Simulation summary

We ran r2SCAN+rVV10 on fluorinated monoclinic HfO2(001) carrying 7.6 μ-F per nm², after 3.8 HF per nm² have adsorbed (1.05 nm² cell) (remark: the starting surface has a lower form) and found that its average Bader charge on added H atoms coordinated to 1 O is 0.66 e and its average H–O distance for added H with 1 bonded O neighbours is 0.969 angstrom.
We ran r2SCAN+rVV10 on (2×1) Si(100) with H on every dimer atom, one each, after 6.8 nm⁻² of the H is displaced by F (1.18 nm² cell) and found that its average Bader charge on added F atoms coordinated to 1 Si is -0.87 e and its average F–Si distance for added F with 1 bonded Si neighbours is 1.601 angstrom.
We ran r2SCAN+rVV10 on an otherwise bare anatase TiO2(101) slab carrying 1.7 adsorbed HBr per nm² (1.16 nm² cell) and found that its average Bader charge on added Br atoms coordinated to 1 Ti is -0.56 e and its average Br–Ti distance for added Br with 1 bonded Ti neighbours is 2.468 angstrom.